{"formula": "a-Se-Ge-As-Te (30 at.% Ge, 24 at.% As and 15 at.% Te, balance Se)", "xc": "r2SCAN with HSE06's shift", "remark": "a learned potential made the glass", "refractive index (1550 nm)": 3.648}
{"formula": "a-Se-Ge-Ga-S (31 at.% Ge, 11 at.% Ga and 8 at.% S, balance Se)", "xc": "r2SCAN with HSE06's shift", "remark": "a learned potential made the glass", "refractive index (1550 nm)": 2.785}
{"formula": "a-Se-As-Te (39 at.% As and 9 at.% Te, balance Se)", "xc": "r2SCAN with HSE06's shift", "remark": "a learned potential made the glass", "refractive index (1550 nm)": 3.106}
{"formula": "a-Te-Si (12 at.% Si, balance Te)", "xc": "r2SCAN with HSE06's shift", "remark": "a learned potential made the glass", "refractive index (1550 nm)": 4.280}
{"formula": "a-Sb-Se-Te-Ga (18 at.% Se, 16 at.% Te and 11 at.% Ga, balance Sb)", "xc": "r2SCAN with HSE06's shift", "remark": "a learned potential made the glass", "refractive index (1550 nm)": 4.968}
{"formula": "a-Te-Sb-Se (34 at.% Sb and 16 at.% Se, balance Te)", "xc": "r2SCAN with HSE06's shift", "remark": "a learned potential made the glass", "refractive index (1550 nm)": 4.666}
{"formula": "amorphous As25Te57Se18", "xc": "r2SCAN with HSE06's shift", "remark": "a learned potential made the glass", "refractive index (1550 nm)": 4.357}
{"formula": "a-Te-Sb-Ge (43 at.% Sb and 10 at.% Ge, balance Te)", "xc": "r2SCAN with HSE06's shift", "remark": "a learned potential made the glass", "refractive index (1550 nm)": 5.214}
{"formula": "a-S-Ge (32 at.% Ge, balance S)", "xc": "r2SCAN with HSE06's shift", "remark": "a learned potential made the glass", "refractive index (1550 nm)": 2.038}
{"formula": "a-Se-As (6 at.% As, balance Se)", "xc": "r2SCAN with HSE06's shift", "remark": "a learned potential made the glass", "refractive index (1550 nm)": 2.702}
{"formula": "a-Se-Ga-Ge-Sb (24 at.% Ga, 5 at.% Ge and 5 at.% Sb, balance Se)", "xc": "r2SCAN with HSE06's shift", "remark": "a learned potential made the glass", "refractive index (1550 nm)": 2.682}
{"formula": "amorphous Ga26Se74", "xc": "r2SCAN with HSE06's shift", "remark": "a learned potential made the glass", "refractive index (1550 nm)": 2.708}
{"formula": "a-Te-Se-As (38 at.% Se and 12 at.% As, balance Te)", "xc": "r2SCAN with HSE06's shift", "remark": "a learned potential made the glass", "refractive index (1550 nm)": 4.142}
{"formula": "a-Te-Se-Ge (16 at.% Se and 7 at.% Ge, balance Te)", "xc": "r2SCAN with HSE06's shift", "remark": "a learned potential made the glass", "refractive index (1550 nm)": 4.456}
{"formula": "a-Se-Sn (13 at.% Sn, balance Se)", "xc": "r2SCAN with HSE06's shift", "remark": "a learned potential made the glass", "refractive index (1550 nm)": 2.703}
{"formula": "a-Ge-Se-Ga-As (31 at.% Se, 12 at.% Ga and 11 at.% As, balance Ge)", "xc": "r2SCAN with HSE06's shift", "remark": "a learned potential made the glass", "refractive index (1550 nm)": 4.119}
{"formula": "a-Te-Ge-S-Se (29 at.% Ge, 23 at.% S and 7 at.% Se, balance Te)", "xc": "r2SCAN with HSE06's shift", "remark": "a learned potential made the glass", "refractive index (1550 nm)": 3.441}
{"formula": "amorphous Ge50Sb11Se20Te19", "xc": "r2SCAN with HSE06's shift", "remark": "a learned potential made the glass", "refractive index (1550 nm)": 4.449}
{"formula": "amorphous Ge49Sb19Te32", "xc": "r2SCAN with HSE06's shift", "remark": "a learned potential made the glass", "refractive index (1550 nm)": 4.937}
{"formula": "amorphous Ge32As5Se63", "xc": "r2SCAN with HSE06's shift", "remark": "a learned potential made the glass", "refractive index (1550 nm)": 2.579}
{"formula": "a-Te-Se-Sb-As (37 at.% Se, 17 at.% Sb and 6 at.% As, balance Te)", "xc": "r2SCAN with HSE06's shift", "remark": "a learned potential made the glass", "refractive index (1550 nm)": 4.145}
{"formula": "a-Se-Sb-Ge (32 at.% Sb and 10 at.% Ge, balance Se)", "xc": "r2SCAN with HSE06's shift", "remark": "a learned potential made the glass", "refractive index (1550 nm)": 3.177}
{"formula": "a-Ge-As-Te-Se (27 at.% As, 16 at.% Te and 14 at.% Se, balance Ge)", "xc": "r2SCAN with HSE06's shift", "remark": "a learned potential made the glass", "refractive index (1550 nm)": 4.304}
{"formula": "a-Si2Te3", "xc": "r2SCAN with HSE06's shift", "remark": "a learned potential made the glass", "refractive index (1550 nm)": 3.039}